single Cs atom on free-standing graphene with a three-atom vacancy / r2SCAN+rVV10 (remark: not checked against measurements) / penetration barrier through the sheet from the landing site 5.93 eV
surface reaction CHCHCHC_ads → CCHCHC_ads + H_ads on NiAl(110), Al/Ni termination / harmonic transition-state theory on r2SCAN+rVV10//rev-vdW-DF2 (remark: the same calculation in rev-vdW-DF2 missed its lab check on barriers) / log10 of the forward rate constant in s⁻¹ at 200 °C 6.5 / log10 of the forward rate constant in s⁻¹ at 300 °C 7.7 / log10 of the forward rate constant in s⁻¹ at 400 °C 8.6 / log10 of the backward rate constant in site⁻¹ s⁻¹ at 300 °C and unit coverages 8.1
amorphous In-Ga oxide (In:Ga = 1:2), O atom (neighbours Ga at 1.79 Å (which has 3 O), In at 2.12 Å (5 O), In at 2.22 Å (7 O); 2.72 Å from the defect) at an O vacancy (charge +1; the missing O was bonded to 2 Ga; nearest metals Ga at 1.7 Å, Ga at 1.9 Å, Ga at 2.6 Å, In at 3.3 Å and In at 3.6 Å) / LAK on r2SCAN geometries (remark: not checked against measurements; a learned potential made the glass; this form is never the stable one in HSE06) / Fermi contact coupling A_iso of ¹⁷O -49.1 MHz / smallest-magnitude principal value of the ¹⁷O hyperfine tensor -34.5 MHz / principal ¹⁷O HFCC (middle in magnitude) -34.7 MHz / oxygen-17 principal hyperfine parameter A of largest magnitude -78.1 MHz
one H2 molecule on free-standing monolayer 1H-MoS2 with one S vacancy in the upper face, in its physisorption well on the upper side / r2SCAN+rVV10 (remark: the molecule can also react with the sheet) / height of its centre of mass above the sheet's mid-plane 3.81 Å / in-plane c.m. offset from the middle of the defect 0.02 angstrom / acute angle between the molecule's axis and the sheet's normal 24 degrees / net charge of the molecule from Bader analysis -0.01 e / minimum molecule–sheet distance d(H_mol–Mo_sheet) 3.83 angstrom / minimum molecule–sheet distance d(H_mol–S_sheet) 3.49 angstrom
amorphous 2:1:3 indium-gallium-zinc oxide, O atom (bonded to 2 In and 1 Ga; 3.67 Å from the defect) at interstitial H (charge +1; as a hydroxyl; nearest metals In at 2.3 Å, Zn at 2.5 Å, In at 2.6 Å, Zn at 3.0 Å and In at 3.1 Å) / r2SCAN (remark: not checked against measurements; a learned potential made the glass; without the cell's charged background, about 0.2 eV higher per unit of positive charge; with the core hole its sign may differ) / O 1s binding energy shift without final-state effects, relative to the O average in the defect-free film -0.42 eV / O 1s binding energy shift without final-state effects, relative to the same atom in the absence of the defect 0.00 eV
fourth transition state in the aqueous cleavage of the Si-O bond of Si(OH)F2-OSiH3 (a cluster model of SiO2) by NH2OH (by its O), 3 further explicit waters, etchant at 1 mol/L, associative path; at this point: Si-O breaks / B3LYP-D4/C-PCM / d(Si–O) for the bond to the leaving group 2.312 angstrom / absolute value of the imaginary frequency 88 cm⁻¹
amorphous oxide of Ga and Zn in the atomic ratio 1:2, Zn atom (neighbours O at 1.96, 1.98, 1.99 and 2.02 Å; nearest metal Zn at 2.91 Å; 2.9 Å from the defect) at interstitial H (charge 0; as H on metal; nearest metals Zn at 1.6 Å, Zn at 1.7 Å, Ga at 2.6 Å, Zn at 2.7 Å and Zn at 2.9 Å) / LAK on r2SCAN geometries (remark: a learned potential made the glass; the structure isn't a minimum in HSE06; the isotropic part lacks core polarization; this form is never the stable one in HSE06) / isotropic ⁶⁷Zn hyperfine coupling constant -8.1 MHz / smallest-magnitude principal value of the ⁶⁷Zn hyperfine tensor -7.4 MHz / intermediate-magnitude principal value of the ⁶⁷Zn hyperfine tensor -8.0 MHz / principal value of A(⁶⁷Zn) with the largest magnitude -8.7 MHz
zirconia [Pca2₁, #29], Ar at an interstitial site (Arᵢ) / r2SCAN with HSE06 band edges (remark: the carriers may be the host's own; a lower state may be missing) / minimum stable charge q_min -2 e
antipolar o-Hf₀.₅Zr₀.₅O₂ (Pbca) with Ce substituted at 6.25% of the cation sites, epitaxially strained to the (111) plane of the polar phase at +2% biaxial strain, in its own lowest-energy orientation, single Hf₁₅Zr₁₅Ce₂O₆₄ SQS / r2SCAN+rVV10 / effective coordination number of oxygen 3.4 / average bond distance of O to its bonded neighbors 2.162 angstrom
ferroelectric LiTaO3 [R3c], Na on Ta's site / HSE06 (remark: the host's gap is unsure) / trap level Et − Ev (4+/3+) 1.38 eV / trap depth Ec − Et (4+/3+) 4.11 eV / trap level Et − Ev (1−/2−) 1.76 eV / trap depth Ec − Et (1−/2−) 3.72 eV / trap level Et − Ev (2−/4−) 1.89 eV / trap depth Ec − Et (2−/4−) 3.60 eV
bare (111) face of copper, reaction [C4H9S]* + Ru(tmm)(CO)3 → [C4H9S]Ru(tmm)(CO)2* + CO (Ru(tmm)(CO)3 = tricarbonyl(trimethylenemethane)ruthenium) at a full inhibitor layer of butanethiol (bound by BuSH → C4H9S* + ½ H2; 6.1 per nm²), 1.48 nm² surface unit cell, gas-phase pressure of 10 Pa / transition-state theory on optB88-vdW//r2SCAN+rVV10 (remark: not checked against measurements; from a constrained structure, not a true saddle; the final products' energy is unknown; with estimated vibrations) / log10 of the site-normalised net rate (s⁻¹) at 150 °C, parallel reactions not considered -85.5 / log10 of the site-normalised net rate (s⁻¹) at 250 °C, parallel reactions not considered -69.3 / log10 of the site-normalised net rate (s⁻¹) at 350 °C, parallel reactions not considered -58.2
indium gallium zinc oxide [R3m, #160], La substitutional on Zn (LaZn) / DD-RSH-CAM / minimum La–O interatomic distance in charge state +1 2.21 angstrom / displacement of La from the lattice site in charge state +1 0.11 angstrom
a (001) superlattice of rock-salt MgO and CaO, 2 and 2 cation planes in turn, stress-free, space group P4/nmm / r2SCAN+rVV10 (remark: not checked against measurements) / calculated bandgap energy 4.66 eV
TiN(111), with a full layer of O in the places of the next N, after adsorbing 3.2 F per nm², cell area 0.93 nm² / r2SCAN+rVV10 (remark: a rebuilt layer, which a real surface needn't reach; from a provisional projection) / average ICOHP of the intact Ti–O back bonds before surface modification (lifted surface Ti bonded to 1 added F) -4.21 eV / post-modification average ICOHP of the intact back-bonds to O from a raised surface Ti coordinated to 1 added F -5.66 eV
an O vacancy in amorphous In-Ga oxide (In:Ga = 1:5), 180-atom sample no. 6 / HISS + transition-state theory with r2SCAN prefactors (remark: a learned potential made the glass; not checked against measurements; corrected for the glass's own relaxation) / diffusion activation energy of the defect (charge state +2, 100–400 °C) 1.93 eV / log10 of the Arrhenius prefactor of the diffusivity in cm²/s for charge +2 between 100 and 400 °C -1.1
fluorosilicate glass (SiOF) with 7% F (modelled as Si36F8O68), reaction Si-O + HF → Si-F + H-O of one molecule with one Si-O bond, at one 1.62 Å bond picked as typical, with the attacked Si bonded to 4 O, and the leaving O to 2 Si at an angle of 142° to the bond, at the transition state / r2SCAN+rVV10 (remark: the glass is a bond-switching model) / Bader charge on the attacked Si atom 3.29 e / partial charge (Bader) on the leaving O -1.56 e / atoms-in-molecules (AIM) net charge of the molecule's fluorine -0.80 e / net Bader charge on the transferring H 0.69 e
gas-phase reaction Ta((CH3)3CN)(N(CH3)2)3 → Ta((CH3)3CN)(CH3NCH2)(N(CH3)2) + HN(CH3)2 / r2SCAN+rVV10//PBE0-D3(BJ) (remark: not checked against measurements) / enthalpy change for the reaction at 298 K 267.8 kJ/mol
glassy In₂O₃, O atom (bonded to 4 In; 3.09 Å from the defect) at an O vacancy (charge +2; the missing O was bonded to 3 In; nearest metals In at 2.5 Å, In at 2.9 Å, In at 3.2 Å, In at 3.6 Å and In at 3.8 Å) / r2SCAN (remark: not checked against measurements; a learned potential made the glass; includes a lasting rearrangement of the glass; without the cell's charged background, about 0.2 eV higher per unit of positive charge; with the core hole its sign may differ) / O 1s binding energy shift without final-state effects, relative to the O average in the defect-free film 0.19 eV / O 1s binding energy shift without final-state effects, relative to the same atom in the absence of the defect 0.14 eV
electron-impact cracking of HfH₄ gas to HfH₃⁺ + H + 2e⁻ / ωB97M-V//ωB97X-D3(BJ) (remark: not checked against measurements) / Eth (thermochemical, 0 K) 10.70 eV
elementary step Zn(C₂H₅)F* + * → ZnF* + C₂H₅* on Rh(111) / r2SCAN+rVV10//rev-vdW-DF2 (remark: the same calculation in rev-vdW-DF2 missed its lab check; the saddle is mainly another motion than the bond's breaking; the slab's lower magnetic state isn't used) / transition-state energy relative to the adsorbed reactant 0.22 eV / transition-state level on the energy profile, with the gas-phase reactant as zero -1.50 eV
gas-phase reaction Sr(hfac)2 → Sr(hfac) + hfac, hfac: hexafluoroacetylacetonato / a collision-limit estimate on PBE0-D3(BJ) (remark: not checked against measurements) / upper-bound log10 k(p→∞) at 200 °C, with k in s⁻¹ -35.2 / upper-bound log10 k(p→∞) at 300 °C, with k in s⁻¹ -25.4 / upper-bound log10 k(p→∞) at 400 °C, with k in s⁻¹ -18.5
β-Ga2O3 [C2/m], F on O's site, charge +1, at a 3-fold site of O, Cs symmetry, atom: the defect's F, with 3 Ga as neighbours / RPBE at r2SCAN's lattice / highest local vibrational mode (LVM) frequency with only this atom allowed to move 403 cm⁻¹
gas-phase reaction CBr → C + Br / ωB97M-V//PBE0-D3(BJ) / BDE_298 323.2 kJ/mol / Gibbs free energy of reaction at 298 K and 1 bar 293 kJ/mol / Gibbs free energy of reaction at 500 K and 1 bar 273 kJ/mol / Gibbs free energy of reaction at 700 K and 1 bar 252 kJ/mol
model native oxide of W: a-WO₃, 4.1 OH nm⁻², reaction C3H9OSi* + H2 → C3H10OSi + H* at a full inhibitor layer of (dimethylamino)trimethylsilane (bound by SiMe3(NMe2) + H* → SiC3H9* + C2H7N; 2.7 per nm²), supercell area of 1.46 nm² / r2SCAN+rVV10 (remark: this method missed its lab check on layers' densities and losses; one patch of a glass that a learned potential made) / ΔE‡ (from the adsorbed state) 2.32 eV / apparent activation energy relative to the separated reactants 2.25 eV / energy change of reaction from isolated reactants to adsorbed products 1.55 eV / overall reaction energy, separated reactants to separated products 1.87 eV / energy required to desorb the gaseous product 0.32 eV